First-principles data

crystal, space group, theory, result
monoclinic ordered Na0.8Li0.2Cl, C2/m, DFT (r2SCAN), electron density of states mass 0.42 m_e; effective density of conduction states at 300 K 6.8e+18 per cm³; distance to the next conduction band 2.03 eV; hole mass 3.1 m_e; hole density of states mass 7.2 m_e; effective density of valence states at 300 K 4.8e+20 per cm³
C30H22F10N2O4, P-1, r2SCAN+rVV10, electron density of states mass 9.4 m_e; effective density of conduction states at 300 K 7.3e+20 per cm³; distance to the next conduction band 1.15 eV; hole mass 27 m_e; hole density of states mass 16 m_e; effective density of valence states at 300 K 1.6e+21 per cm³
trigonal Cl6 Li1 Na1 Os1, P-31c, DFT (r2SCAN), electron density of states mass 11 m_e; effective density of conduction states at 300 K 8.8e+20 per cm³; distance to the next conduction band of its spin 0.00 eV; hole mass 12 m_e; hole density of states mass 6.5 m_e; effective density of valence states at 300 K 4.2e+20 per cm³
cubic MoF6, -, r2SCAN+rVV10, electron density of states mass 41 m_e; effective density of conduction states at 300 K 6.5e+21 per cm³; distance to the next conduction band 0.00 eV; hole mass 16 m_e; hole density of states mass 32 m_e; effective density of valence states at 300 K 4.5e+21 per cm³
AsS5Cl, P1, r2SCAN+rVV10, electron density of states mass 2.0 m_e; effective density of conduction states at 300 K 7.3e+19 per cm³; distance to the next conduction band 0.27 eV; hole mass 1.3 m_e; hole density of states mass 2.6 m_e; effective density of valence states at 300 K 1e+20 per cm³
PbBiO2I, Cmcm, DFT (r2SCAN), electron density of states mass 0.41 m_e; effective density of conduction states at 300 K 6.5e+18 per cm³; distance to the next conduction band 0.03 eV; hole mass 1.2 m_e; hole density of states mass 5.9 m_e; effective density of valence states at 300 K 3.6e+20 per cm³
monoclinic Rb4Mo5O15(SeO3)2·2H2O, C2, DFT (r2SCAN), electron density of states mass 12 m_e; effective density of conduction states at 300 K 9.9e+20 per cm³; distance to the next conduction band 0.06 eV; hole mass 27 m_e; hole density of states mass 11 m_e; effective density of valence states at 300 K 9.4e+20 per cm³
monoclinic C5H11N, P2_1/c, r2SCAN+rVV10, electron density of states mass 1.8 m_e; effective density of conduction states at 300 K 6.1e+19 per cm³; distance to the next conduction band 0.31 eV; hole mass 5.5 m_e; hole density of states mass 5.5 m_e; effective density of valence states at 300 K 3.3e+20 per cm³
triclinic C2H6Cl3O2Ta, P-1, r2SCAN+rVV10, electron density of states mass 16 m_e; effective density of conduction states at 300 K 1.7e+21 per cm³; distance to the next conduction band 0.00 eV; hole mass 15 m_e; hole density of states mass 9.0 m_e; effective density of valence states at 300 K 6.7e+20 per cm³
C3H4F3NO, P21/c, r2SCAN+rVV10, electron density of states mass 6.9 m_e; effective density of conduction states at 300 K 4.5e+20 per cm³; distance to the next conduction band 0.00 eV; hole mass 4.1 m_e; hole density of states mass 6.8 m_e; effective density of valence states at 300 K 4.5e+20 per cm³
triclinic Br6 H2 Mo1, P-1, r2SCAN+U+rVV10, electron density of states mass 1.7 m_e; effective density of conduction states at 300 K 5.7e+19 per cm³; distance to the next conduction band of its spin 0.42 eV; distance to the conduction bottom of the other spin 2.22 eV; hole mass 1.6 m_e; hole density of states mass 1.7 m_e
La2AgSbS5, Cmc21, DFT (r2SCAN), electron density of states mass 0.79 m_e; effective density of conduction states at 300 K 1.8e+19 per cm³; distance to the next conduction band 0.60 eV; hole mass 0.81 m_e; hole density of states mass 1.3 m_e; effective density of valence states at 300 K 3.7e+19 per cm³